When Ba2PdCuAl4 (Amm2) is calculated with DFT-r2SCAN, the enthalpy of formation is -0.48 eV atom⁻¹.